Computed values

- Cu substituting for Si at the Σ5 (310)[001] symmetric tilt grain boundary in diamond-cubic Si, charge 0, one solute atom per 0.94 nm²: r²SCAN (remark: not checked against measurements) segregation energy from a substitutional site in bulk Si (negative if bound) (most stable site) -0.65 eV